{"compound": "CH2CO adsorbed on Ir(111) precovered with 7.8 CO per nm²", "system": "1.03 nm² cell", "method": "rev-vdW-DF2", "remark": "the layer rearranges into a higher form than its reference, and a lower one may exist", "d_min(C–Ir), adsorbate C to surface Ir [angstrom]": 2.07, "d_C–H of the adsorbed species [angstrom]": 1.10, "r(C–C) within the adsorbate [angstrom]": 1.49, "d_C–O of the adsorbed species [angstrom]": 1.21}